Simulation summary

crystal & functional & CBO (second layer − the first layer) [eV] & VBO (first layer − the second layer) [eV] & calculated band gap of the first layer [eV] & calculated band gap of the second layer [eV] \\
\hline
InxGa1−xAs (x = 0.3125)/In0.8125Ga0.1875As0.9375P0.0625 heterojunction on a (110) InP substrate & HSE06 with spin–orbit coupling & 0.006 & -0.040 & 0.537 & 0.504 \\